crystal & symmetry & case & functional & remark & result & lab value \\
\hline
monoclinic Pb$_{3}$Sn$_{2}$S$_{2}$Te$_{3}$(010) & No. 8 & 8.7 Å thick & TASK & - & calculated band gap 1.48 eV & - \\
ceria (CeO$_{2}$) & - & hafnium-on-cerium substitution, site fraction 1/8 & AK13 & - & calculated widest gap near the Fermi level 1.971 eV; calculated gap between filled and empty levels 1.971 eV & undoped CeO2 (Fm-3m): band gap 3.2 eV (approximate value) \\
monoclinic HfTiNi$_{2}$Ge$_{2}$ & No. 8 & - & r2SCAN meta-GGA & - & volume 15.6 Å³/atom & - \\
Mo4SSe5Te2 & P1 & neutral S-on-Mo antisite (site 1 of 4), 24-atom cell, from the pure elements & DFT-LDA & doubtful: it includes the strain energy of another functional's geometry & formation energy 4.21 eV & - \\
tetragonal Hf$_{3}$Mn$_{2}$Ir & No. 123 & - & MACE-MPA-0 (machine-learned potential) & - & formation energy -0.48 eV/atom & - \\
tetragonal LaCoGeN(100) & No. 129 & 5.7 Å thick & r²SCAN+rVV10 & - & calculated band gap 0.00 eV & - \\
trigonal RbLiSnCl$_{6}$ & No. 149 & - & DFT (PBEsol) & without LO-TO splitting & highest zone-center phonon frequency 317 cm-1 & - \\
sodium chloride (NaCl) & - & (001) surface, 8.4 Å thick & r2SCAN meta-GGA & - & calculated smallest direct gap 5.952 eV & bulk NaCl (Fm-3m): band gap 8.6 eV (298 K) \\
monoclinic MoSn$_{3}$S$_{4}$Te$_{4}$ & No. 8 & selenium-on-tellurium substitution (4-fold site), site fraction 1/8 & r2SCAN meta-GGA & - & lattice constant a 13.44 Å; lattice constant b 8.100 Å; lattice constant c 7.876 Å; mean distance from the doped site to its 4 nearest neighbours 2.878 Å; change in volume per atom -0.362 % & - \\
trigonal HfZr$_{2}$TiS$_{8}$ & No. 164 & oxygen-on-sulfur substitution (site 1 of 4), site fraction 1/24 & DD-r²SCANH & - & calculated widest gap near the Fermi level 1.232 eV; calculated gap between filled and empty levels 1.232 eV & - \\
orthorhombic Cs$_{2}$PdTe$_{2}$ & No. 55 & - & r2SCAN meta-GGA & - & volume 38.5 Å³/atom & - \\
Ta$_{2}$AlC MAX phase & - & zinc-on-aluminum substitution, site fraction 1/8 & DFT (PBEsol) & - & lattice constant a 3.069 Å; lattice constant c 13.86 Å; mean distance from the doped site to its 12 nearest neighbours 2.953 Å; change in volume per atom -0.113 % & - \\